Computed values

DFT-PBEsol predicts that trigonal GaGeP (P3m1) (under +1.5% shear between [0001] and [11-20]) has a calculated min. direct gap of 0.752 eV.
DFT-PBEsol predicts that cubic BiSnPd4 (F-43m) has a D(E) averaged from about 0.2 eV below to about 0.2 eV above E_F of 1.077 states/eV per atom, a c11 of 129.9 GPa, a c12 of 143.1 GPa and a c44 of 3.85 GPa.
DD-RSH-CAM gives monoclinic RbHSe (P21/m) a calculated bandgap of 5.07 eV.
M06-SX predicts that GaAl3As2PSb (Pm) has a volume of 23.4 Å^3/atom.